With PBEsol on rescaled r2SCAN geometries, we obtain for cleavage on the (100) plane of TaN (Fm-3m) (cut between atomic planes 2.20 Å apart, with Ta and N outermost on both sides) (remark: not checked against measurements; may be of another magnetic state; in r2SCAN the structure is unstable, or nearly so, even before it's strained; may depend on the slab's thickness) a relaxed cleavage energy (sum over both faces, 1×1 cell) of 2.67 J/m^2. With r2SCAN on HSE06 geometries, we obtain for a missing nitrogen atom in wurtzite GaN (charge 0, spin 1/2, about Cs symmetry, nucleus: Ga with 4 N at 1.94 to 1.95 Å, 3.2 Å from the atom with the most spin) an e²qQ/h for ⁶⁹Ga of 2.97 MHz and an integrated spin magnetization in the atom's Voronoi volume of 0.011 electrons. Calculations on the dissociation of Al(N(CH3)2)Cl* into AlCl* and N(CH3)2* on Al/Sc-terminated Al3Sc(111) with harmonic transition-state theory on r2SCAN+rVV10//rev-vdW-DF2 (remark: the same calculation in rev-vdW-DF2 missed its lab check on barriers) yield a log10 of the forward rate constant in s⁻¹ at 200 °C of 5.8, a log10 of the forward rate constant in s⁻¹ at 300 °C of 7.1, a log10 of the forward rate constant in s⁻¹ at 400 °C of 8.1 and a log10 k_b (s⁻¹ per site, unit coverages) at 300 °C of 9.5. With RPBE//rev-vdW-DF2, we obtain for the reaction CH3CH2CH3* → CH3CH2CH2* + H* on Ni/Si-terminated NiSi(111) (remark: not checked against measurements) a reaction energy relative to isolated adsorbed species, without coadsorbate interactions of -0.74 eV. Calculations on the reaction OH(surface) + 1/2 Cl2(g) → Cl(surface) + 1/2 O2(g) + 1/2 H2(g) on α-cristobalite SiO2(101) with 4.9 single silanols per nm², after replacing 3.7 OH per nm² by Cl (1.63 nm² surface cell) with RPBE//r2SCAN+rVV10 (remark: not checked against measurements) yield an average reaction energy from zero to this coverage of 1.61 eV. Calculations on TiO2 (α-PbO2 prototype, 16 f.u.) with 1 Ga-for-Ti and 1 Ta-for-Ti substitutions (most stable arrangement identified, cell fully relaxed at 0 GPa) with GGA-PBEsol (remark: the same calculation in r2SCAN+rVV10 missed its lab check; these methods wrongly put other TiO2 phases below rutile; the α-PbO2-type cell's phonons weren't tested) yield an energy relative to rutile of -20.8 meV per formula unit. With r²SCAN, we obtain for wurtzite Al0.75Sc0.25N alloyed with Y at 8.33% of the cation sites ((0001) thin film under +1% biaxial strain, one quasirandom Al32Sc12Y4N48 supercell, monodomain state) (remark: not checked against measurements) an e33 of 2.57 C m⁻², an e31 of -0.68 C m⁻², an e15 of -0.22 C m⁻² and an e31,f of -2.22 C m⁻². Calculations on an O atom (bonded to 3 Ga; to 1 In and 2 Ga without the defect; 2.89 Å from the defect) at an O vacancy (charge 0; the missing O was bonded to 1 In and 2 Ga; nearest metals Ga at 1.4 Å, Ga at 2.0 Å, In at 2.1 Å, Ga at 3.4 Å and Ga at 3.4 Å) in amorphous In-Ga-O with In:Ga = 1:2 with r²SCAN (remark: such values missed their lab check; a learned potential made the glass) yield a nuclear quadrupole coupling constant C_Q of ¹⁷O of 6.40 MHz and an asymmetry η_Q of the quadrupole coupling tensor of 0.69. Calculations on the elementary step NH2NH* + * → NH2N* + H* on Ru(10-11) with optB88-vdW//rev-vdW-DF2 (remark: the same calculation in rev-vdW-DF2 missed its lab check) yield an E_TS − E_IS, with the adsorbed reactant as initial state of 1.33 eV. Calculations on the Σ83 (735)[11-2] symmetric tilt grain boundary in rock-salt HfN with r2SCAN + Landauer transport (remark: this method missed its lab check on pure metals' clean boundaries; may not be converged) yield an area-specific resistance of 2.25 fΩ m², a R̄ of 72.5 % and an areal Landauer conductance of 0.3214 ×10¹⁵ S/m². With B2GP-PLYP-D3(BJ)//ωB97X-D3(BJ), we obtain for the gas-phase dissociative ionization e⁻ + GeH3(OtBu) → GeH2(OtBu)⁺ + H + 2 e⁻ (remark: not checked against measurements) a 0 K thermochemical limit for the reaction of 10.31 eV. Calculations on the gas-phase dissociative ionization e⁻ + FeCp(NH2) → Fe(NH2) + Cp⁺ + 2 e⁻ with ωB97M-V//ωB97X-D3(BJ) (remark: not checked against measurements; a ground state's spin is unsure) yield a 0 K thermochemical limit for the reaction of 12.15 eV.